DFT results

monoclinic ordered Ba₃GeI₁.₅Cl₀.₅ (#12) by r²SCAN+rVV10 => mean Bader basin volume (Ba) 31.9 Å³, mean Bader basin volume (Ge) 51.9 Å³, mean Bader basin volume (I) 55.1 Å³, mean Bader basin volume (Cl) 35.9 Å³
orthorhombic TiFe₆Ga (#65) by r2SCAN => mean Bader basin volume (Ti) 9.6 Å³, mean Bader basin volume (Fe) 12.7 Å³, mean Bader basin volume (Ga) 13.6 Å³
SrCa3Pd8 (R3m) by r2SCAN => mean Bader basin volume (Sr) 17.5 Å³, mean Bader basin volume (Ca) 13.7 Å³, mean Bader basin volume (Pd) 21.4 Å³
tetragonal KLiPa₂S₅ (#140) by r2SCAN => mean Bader basin volume (K) 20.7 Å³, mean Bader basin volume (Li) 3.5 Å³, mean Bader basin volume (Pa) 19.0 Å³, mean Bader basin volume (S) 28.2 Å³
tetragonal TaVPt₁₄ (#123) by r2SCAN => mean Bader basin volume (Ta) 11.2 Å³, mean Bader basin volume (V) 9.0 Å³, mean Bader basin volume (Pt) 16.0 Å³
monoclinic C₁₂H₂₁F₂NO₃S (#4) by r²SCAN+rVV10 => mean Bader basin volume (C) 8.6 Å³, mean Bader basin volume (H) 6.5 Å³, mean Bader basin volume (O) 17.0 Å³, mean Bader basin volume (N) 12.6 Å³, mean Bader basin volume (S) 16.2 Å³, mean Bader basin volume (F) 14.8 Å³
tetragonal La₂PdZn₃Ga₄ (#115) by r2SCAN => mean Bader basin volume (La) 22.7 Å³, mean Bader basin volume (Pd) 21.7 Å³, mean Bader basin volume (Zn) 17.3 Å³, mean Bader basin volume (Ga) 19.0 Å³
orthorhombic ScMgIn₂ (#63) by r2SCAN => mean Bader basin volume (Sc) 13.7 Å³, mean Bader basin volume (Mg) 7.5 Å³, mean Bader basin volume (In) 33.4 Å³
monoclinic Mg(BF₄)₂ (#12) by r²SCAN+rVV10 => mean Bader basin volume (Mg) 4.5 Å³, mean Bader basin volume (B) 1.0 Å³, mean Bader basin volume (F) 14.2 Å³
hexagonal Y₃PtAl₃Si₂ (#189) by r2SCAN => mean Bader basin volume (Y) 15.5 Å³, mean Bader basin volume (Pt) 35.8 Å³, mean Bader basin volume (Al) 10.7 Å³, mean Bader basin volume (Si) 29.9 Å³
Y3Mg (P4/mmm) by r2SCAN => mean Bader basin volume (Y) 30.3 Å³, mean Bader basin volume (Mg) 31.6 Å³
orthorhombic BaSr₂Pd (#63) by r²SCAN+rVV10 => mean Bader basin volume (Ba) 41.5 Å³, mean Bader basin volume (Sr) 36.2 Å³, mean Bader basin volume (Pd) 49.3 Å³
LuCoSn (Pnma) by r2SCAN => mean Bader basin volume (Lu) 15.7 Å³, mean Bader basin volume (Co) 17.4 Å³, mean Bader basin volume (Sn) 26.4 Å³
tetragonal Hf₄CoSi (#97) by r2SCAN => mean Bader basin volume (Hf) 17.6 Å³, mean Bader basin volume (Co) 18.1 Å³, mean Bader basin volume (Si) 21.0 Å³
Mg2AuGe (P4/mmm) by r2SCAN => mean Bader basin volume (Mg) 6.0 Å³, mean Bader basin volume (Au) 31.6 Å³, mean Bader basin volume (Ge) 28.0 Å³
orthorhombic CrFe₁₄Co (#65) by r2SCAN => mean Bader basin volume (Cr) 11.1 Å³, mean Bader basin volume (Fe) 11.7 Å³, mean Bader basin volume (Co) 12.1 Å³
TiTaO4 (Pc) by r²SCAN+U => mean Bader basin volume (Ti) 8.2 Å³, mean Bader basin volume (Ta) 9.1 Å³, mean Bader basin volume (O) 12.6 Å³
VCrB (Cmcm) by r2SCAN => mean Bader basin volume (V) 9.1 Å³, mean Bader basin volume (Cr) 12.7 Å³, mean Bader basin volume (B) 8.8 Å³
hexagonal BaZnSn (#187) by r2SCAN => mean Bader basin volume (Ba) 30.5 Å³, mean Bader basin volume (Zn) 24.9 Å³, mean Bader basin volume (Sn) 39.7 Å³
ErNi2Al3 (P6/mmm) by r2SCAN => mean Bader basin volume (Er) 15.8 Å³, mean Bader basin volume (Ni) 23.0 Å³, mean Bader basin volume (Al) 10.3 Å³
monoclinic Sc₄CCl₅ (#12) by r2SCAN => mean Bader basin volume (Sc) 10.8 Å³, mean Bader basin volume (C) 18.8 Å³, mean Bader basin volume (Cl) 27.1 Å³
triclinic C₁₁H₁₁IN₄O (#2) by r²SCAN+rVV10 => mean Bader basin volume (C) 9.0 Å³, mean Bader basin volume (H) 5.7 Å³, mean Bader basin volume (O) 16.5 Å³, mean Bader basin volume (N) 12.8 Å³, mean Bader basin volume (I) 56.8 Å³
YCo2SiC (Cmcm) by r2SCAN => mean Bader basin volume (Y) 13.1 Å³, mean Bader basin volume (Co) 12.4 Å³, mean Bader basin volume (Si) 14.3 Å³, mean Bader basin volume (C) 12.0 Å³
monoclinic MnF₂·2H₂O (#12) by r²SCAN+U+rVV10 => mean Bader basin volume (Mn) 9.9 Å³, mean Bader basin volume (O) 16.9 Å³, mean Bader basin volume (H) 1.6 Å³, mean Bader basin volume (F) 14.6 Å³